DFT results

formula	space group	system	functional	remark	result
Sc$_{3}$TlB	R$\bar{3}$m, rhombohedral	C atom occupying a B lattice site, on 1 of 7 sublattice sites	DFT-HSE06	-	DOS near E$_{F}$ (about ±0.4 eV) 0.580 states/eV per atom
Ca$_{4}$RhAu$_{3}$	R$\bar{3}$m, rhombohedral	-	DFT-HSE06	-	DOS near E$_{F}$ (about ±0.4 eV) 0.396 states/eV per atom
L12 VPt$_{3}$	-	Al atom occupying a Pt lattice site, on 1 of 24 sublattice sites	DFT-r2SCAN	-	DOS near E$_{F}$ (about ±0.4 eV) 0.790 states/eV per atom; electron spin polarization in an energy window around E$_{F}$ 66.68 %; total spin moment m$_{s}$ of the cell 12.57 Bohr magnetons; maximum atom-resolved spin moment 1.873 Bohr magnetons
Rh$_{12}$CoNi$_{3}$	P4/mmm, tetragonal	Ir atom occupying a Rh lattice site (site 1 of 5), doped with 4.17% iridium	DFT-r2SCAN	doubtful	DOS near E$_{F}$ (about ±0.4 eV) 1.042 states/eV per atom
Y$_{2}$PdGa$_{7}$	P$\bar{4}$m2, tetragonal	-	DFT-r2SCAN	-	DOS near E$_{F}$ (about ±0.4 eV) 0.278 states/eV per atom
ScZrSi	P4/nmm, tetragonal	-	vdW-DF3-opt1	-	DOS near E$_{F}$ (about ±0.4 eV) 0.796 states/eV per atom
Sc2Rh3Sn2	R3m	Bi substituting for Sn (11-fold site), 1 in 8	DFT-r2SCAN	-	DOS near E$_{F}$ (about ±0.4 eV) 0.327 states/eV per atom
VMo$_{2}$S$_{4}$	P$\bar{1}$, triclinic	Cr atom occupying a Mo lattice site, on 1 of 8 sublattice sites	EV93	doubtful: the cells may differ in a second way, such as a distortion that only some of them made, so their differences needn't come from the stated change	DOS near E$_{F}$ (about ±0.4 eV) 0.438 states/eV per atom; maximum atom-resolved spin moment 1.805 Bohr magnetons
cobalt monoselenide (CoSe)	R3m, rhombohedral	Bi atom occupying a Se lattice site, on 1 of 15 sublattice sites	DFT-HSE06	-	DOS near E$_{F}$ (about ±0.4 eV) 0.343 states/eV per atom
RuIr$_{2}$Si$_{2}$	P$\bar{3}$m1, trigonal	Pd atom occupying an Ir lattice site, on 1 of 12 sublattice sites	BEEF-vdW	-	DOS near E$_{F}$ (about ±0.4 eV) 0.525 states/eV per atom
AuGeAs$_{2}$	I$\bar{4}$2d, tetragonal	neutral missing Au atom, 32 atoms per supercell	r2SCAN+rVV10	-	DOS near E$_{F}$ (about ±0.4 eV) 0.440 states/eV per atom
Ba$_{3}$FeTa$_{2}$O$_{9}$	P$\bar{3}$m1, trigonal	neutral Fe antisite on the Ta site, 30 atoms per supercell	optB88-vdW	-	DOS near E$_{F}$ (about ±0.4 eV) 0.215 states/eV per atom; electron spin polarization in an energy window around E$_{F}$ -57.15 %; total spin moment m$_{s}$ of the cell 12.48 Bohr magnetons; maximum atom-resolved spin moment 3.926 Bohr magnetons